Calculated properties

crystal & system & functional & remark & lowest-formation-energy charge state with the Fermi level at the valence band edge of amorphous In$_3$GaZn$_2$O$_8$ [e] & defect charge state with the Fermi level at the conduction band edge of amorphous In$_3$GaZn$_2$O$_8$ [e] \\
\hline
an O vacancy with added H near the interface of amorphous HfO2 on amorphous In3GaZn2O8 & 0.5 Å into the amorphous In3GaZn2O8 from interface 1 & HISS & one site in one model; shallow levels aren't counted; the passivant doesn't stay bonded at the defect & 3 & 1 \\